Calculated properties

formula & system & functional & remark & isotropic component of the ⁹¹Zr hyperfine tensor [MHz] \\
\hline
baddeleyite (ZrO$_2$) & Ca replacing Zr neighboring N replacing O, charge +2, spin 1/2, on the O site with 3 Zr at a mean 2.09 Å, about C1 symmetry, nucleus: Zr with 7 O at 2.04 to 2.32 Å, 3.12 Å from the atom with the most spin & HSE & the isotropic part is numerically unsure by about 3 MHz; the isotropic part lacks core polarization & -14.5 \\